DFT results

Q: What does RPBE + harmonic transition-state theory on rescaled r2SCAN geometries and vibrations give for interstitial O diffusion in CuAl2 in I4/mcm (∥ [001] (fastest axis), P_H2O = P_H2 = 1 bar, dilute behavior assumed, formation of compound phases excluded) (remark: not checked against measurements; beyond the dilute limit, so only a formal value)?
A: The log10 permeability in atoms/(m·s) at 100 °C is 20.6, the log10 permeability in atoms/(m·s) at 400 °C is 20.5 and the log10 permeability in atoms/(m·s) at 800 °C is 20.6.

Q: What does RPBE + a wind-force scattering model give for the jump of one solute W atom into a neighboring Mo vacancy in Mo in Im-3m (migration path of 2.73 Å, initial-to-final site vector (0.5, 0.5, 0.5) in crystal coordinates) (remark: the same calculation in r2SCAN missed its lab check; the scattering model may not suit this case; its sign is often wrong in transition metals)?
A: The electron-wind coefficient K = Z*_wind ρ for current along the jump (negative for a push along the electron flow) is 87 micro-ohm cm.

Q: What does scalar-relativistic r2SCAN give for the cadmium–antimony neutral-atom pair in isolation (positive sign corresponds to δ+ on Sb, lowest electronic state obtained)?
A: The dipole moment μ at an interatomic distance of 0.8 Å is 0.66 D, the dipole moment μ at an interatomic distance of 0.9 Å is -6.15 D, the dipole moment μ at an interatomic distance of 1 Å is 0.71 D, the dipole moment μ at an interatomic distance of 1.1 Å is 0.13 D, the dipole moment μ at an interatomic distance of 1.2 Å is -0.29 D and the dipole moment μ at an interatomic distance of 1.3 Å is -0.10 D.

Task: estimate the transition-state theory on r2SCAN+rVV10 result for one Ne atom in amorphous Si2N2O (remark: not checked against measurements; a learned potential made the glass; uncertain by an order of magnitude or more; a real film may be far more permeable).
Answer: common logarithm of the infinite-dilution permeability in mol m⁻¹ s⁻¹ Pa⁻¹ at T = 25 °C (median of 5 supercells) -43.8, common logarithm of the infinite-dilution permeability in mol m⁻¹ s⁻¹ Pa⁻¹ at T = 200 °C (median of 5 supercells) -32.9, common logarithm of the infinite-dilution permeability in mol m⁻¹ s⁻¹ Pa⁻¹ at T = 400 °C (median of 5 supercells) -27.3 and common logarithm of the infinite-dilution permeability in mol m⁻¹ s⁻¹ Pa⁻¹ at T = 900 °C (median of 5 supercells) -21.7

Task: estimate the r2SCAN-D4//ωB97X-D3(BJ) result for the gas-phase dissociation ZnMe(NHtBu) → Zn(NHtBu) + CH3 (remark: not checked against measurements).
Answer: energy required to break the bond at T = 0 K 3.01 eV

Q: What does r2SCAN give for an In atom (bonded to 4 O and 1 H; to 4 O without the defect; 1.89 Å from the defect) at an O vacancy holding two H (charge 0; as two H on metals; the missing O was bonded to 1 In, 1 Ga and 1 Zn; nearest metals Zn at 2.6 Å, In at 2.6 Å, Ga at 2.7 Å, Zn at 2.9 Å and Zn at 3.2 Å) in amorphous InGaZnO4 of low density (5.53 g/cm³) (remark: not checked against measurements; a learned potential made the glass; with the core hole its sign may differ)?
A: The initial-state indium 1s core-electron binding energy minus its mean value in the film without defects is -0.37 eV and the In 1s binding energy shift in the initial-state approximation, relative to the same atom without the defect is -0.62 eV.

Task: estimate the binary-encounter-Bethe (BEB) theory on Hartree-Fock orbitals with an ωB97M-V threshold result for gaseous [ZnBr2]2 (name: zinc dibromide dimer) (remark: not checked against measurements).
Answer: total electron ionization cross section at 12 eV 0.549 Å², total electron ionization cross section at 15 eV 3.37 Å², total electron ionization cross section at 20 eV 8.30 Å², total electron ionization cross section at 30 eV 14.2 Å², total electron ionization cross section at 50 eV 18.7 Å² and total electron ionization cross section at 70 eV 19.4 Å²

Task: estimate the PBE0-D3(BJ) on r2SCAN+rVV10 geometries result for the reaction Si-C + NH3 → Si-NH2 + H-C of one molecule with one Si-C bond in hydrogenated amorphous silicon carbide (SiC:H) with 42% H (modelled as Si40C44H60) (at one 1.9 Å bond picked as typical, with the attacked Si bonded to 4 C, and the leaving C to 2 H and 2 Si at angles of 106°, 108° and 109° to the bond) (remark: barely checked against measurements; the glass is a bond-switching model; probably about 0.2 eV too low, to judge by coupled cluster on molecules).
Answer: transition state energy ETS (referenced to the free gas and pristine glass) 3.61 eV and activation barrier ΔE‡ referenced to the molecule's most stable precursor state at the bond 3.64 eV

Task: estimate the HSE06 result for Be on Si's site in alpha-quartz SiO2 in P3221 (charge -1, spin 1/2, about C1 symmetry, nucleus: O with 1 Si at 1.62 Å and 1 Be at 1.64 Å, 2.27 Å from the atom with the most spin).
Answer: principal component of A(¹⁷O) with the smallest absolute value 13.3 MHz, ¹⁷O HFC principal value Aii (second largest in magnitude) 13.9 MHz, ¹⁷O A-tensor eigenvalue of largest magnitude -211 MHz and core-polarisation term of the isotropic ¹⁷O HFCC 62.4 MHz

Task: estimate the HSE06 result for a H–vacancy defect pair (H_i–V_O) in zircon-type HfSiO4 (charge -2, spin 1/2, about C1 symmetry, nucleus: O with 1 Si at 1.62 Å and 2 Hf at 2.17 to 2.19 Å, 3.7 Å from the atom with the most spin).
Answer: principal component of A(¹⁷O) with the smallest absolute value -8.64 MHz, ¹⁷O HFC principal value Aii (second largest in magnitude) -8.86 MHz, ¹⁷O A-tensor eigenvalue of largest magnitude -16.3 MHz and core-polarisation term of the isotropic ¹⁷O HFCC 1.53 MHz

Task: estimate the rev-vdW-DF2 result for substitutional Ge at a site 2.2 Å below the Ir(111) surface (remark: this method missed its lab check on pure metals).
Answer: substitution energy E_sub (Ge on the Ir site, elemental solid reference states) 0.30 eV and seg. energy (ref. like site at depth 4.4 Å, negative favors this site) -0.33 eV

Task: estimate the TASK result for vacant N site near the boundary between Al2O3 and GaN(0001) (1.5 Å deep in GaN, interface 1, Ga-face (0001) GaN/Al2O3) (remark: one site in one model; the defect moves or rebonds away from this site; includes a wider rearrangement of the stack; the same calculation in HSE06 missed its lab check).
Answer: +3/+1 CTL relative to the GaN VBM 0.99 eV and +1/-1 CTL relative to the GaN VBM 2.84 eV

Q: What does r2SCAN+rVV10 give for an antiparallel bilayer of WSe2 in AbA BaB stacking (registry given bottom first, anions in caps) (remark: not checked against measurements)?
A: The valence-band maximum (VBM) at Γ vs. vacuum above the slab is -5.227 eV, the VBM weight on layer 1 from the bottom is 50 %, the VBM weight on layer 2 from the bottom is 50 %, the vacuum-aligned CBM at fractional position 0.53 along Γ→K (top-side vacuum reference) is -3.707 eV, the layer 1 character of the conduction-band minimum (bottom layer = 1) is 50 % and the layer 2 character of the conduction-band minimum (bottom layer = 1) is 50 %.

Q: What does rev-vdW-DF2 give for the band of the Ge-Cl stretch of Cl bonded to Ge (one mode per cell) at the reacting site before the step SiCl2(g) + Cl* → SiCl3* (at a surface Ge atom next to Si) on Cl/Si(001)-(2×1) (2.4 nm² surface cell)?
A: The harmonic frequency ω is 383 cm⁻¹.

Q: What does HSE06 ΔSCF on r2SCAN geometries give for Ga-site Zn (ZnGa) in GaAs (charge -1, atom: Ga with 4 As at 2.43 to 2.47 Å, 4.0 Å from the defect) (remark: such values missed their lab check, which had only other elements; one k-point can split like atoms by about 0.3 eV)?
A: The Ga 2p core-level binding energy shift from the defect-free crystal is -0.28 eV.

Q: What does PBEsol ΔSCF on r2SCAN+rVV10 geometries give for a surface Rh atom (bonded to 9 Rh, and to S of the adsorbate; 0.1 Å above the adsorbate-free surface's top heavy atom; one of 2 alike) beside intact adsorbed EtSH on uncovered (111) face of rhodium (adsorbate coverage of 1.01 per nm²) (remark: its lab check passed, but had no case like this; at best metastable, as a reacted form is lower)?
A: The Rh 3d5/2 core-level binding energy relative to EF (calibrated against one experimental peak) is 307.07 eV and the ΔEB(Rh 3d5/2) relative to the substrate line is -0.15 eV.